First-principles data

## BaNa2HfSe3S (Cm)
PBEsol results
bulk modulus: 28 GPa

## PtTe2 (P-3m1)
r2SCAN results
bulk modulus: 41 GPa